Computed values

Li5O5Sb (space group C2/c, No. 15) by r2SCAN → magnetic moment per atom 0.00 μ_B/atom
CrO6SbTi (space group P42nm, No. 102) by HSE06, on the structure from r2SCAN+U → electronic contribution to the relative permittivity at the HSE06 level 4.89
AsF6In (space group R-3, No. 148) by HSE06 → computed band gap 4.51 eV
Ca2NiPd2 (space group Cmce, No. 64) by r2SCAN → computed band gap 0.00 eV
N4Ta2Tm (130) (space group Cmcm, No. 63) by r2SCAN → surface energy γ 1.56 J m⁻²
Ti3WN6 (space group Cmc21) by r2SCAN → κph,a (300 K, r2SCAN BTE) 5.93 W/(m K), r2SCAN lattice thermal conductivity κL in the b direction at 300 K from the phonon Boltzmann equation 2.73 W/(m K), phonon thermal conductivity along the c axis at 300 K from r2SCAN Boltzmann transport calculations 6.48 W/(m K), phonon mean free path at which the normalized cumulative κL reaches 0.5 (BTE with r2SCAN, T = 300 K) 20.5 nm, average LTC at 300 K excluding isotope scattering, from r2SCAN Boltzmann transport calculations 5.07 W/(m K), Γ_4ph/Γ_total of heat-carrying phonons at 300 K (r2SCAN, BTE) 3.8 %
Cu3O8P2 (space group P-1, No. 2) by r2SCAN+U → enthalpy of formation -1.77 eV per atom [measured: formation enthalpy = -2231.4 kJ/mol (298 K)]
BeV8 (space group I4/mmm, No. 139) by r2SCAN (remark: the magnetic order is undecided) → magnetic moment per atom 0.00 μ_B/atom